MgO (Fm-3m), Al on Mg's site next to a vacancy of O, charge +1
functional: r²SCAN
remark: such values missed their lab check, which had only other elements; the frozen core may make Mg's shifts 10 to 20% too large
initial-state Mg 2p BE shift vs. the perfect crystal (avg. of 4 atoms, 2.4 Å from defect center): 0.41 eV
ΔE$_B$(Mg 2p) w.r.t. perfect bulk (initial-state approx., 1 atom, 3.2 Å from defect center): 0.37 eV
initial-state Mg 2p BE shift vs. the perfect crystal (avg. of 3 atoms, 4.4 Å from defect center): 0.46 eV